Q: What does DFT (r2SCAN) give for Li_{Ga} in luzonite-type Ga0.75Al0.25As (an ordered alloy)?
A: The net atomic charge of Li from Bader analysis, defect charge state 0 is 0.86 e, the net atomic charge of Li from Bader analysis, defect charge state -1 is 0.85 e and the net atomic charge of Li from Bader analysis, defect charge state -2 is 0.85 e.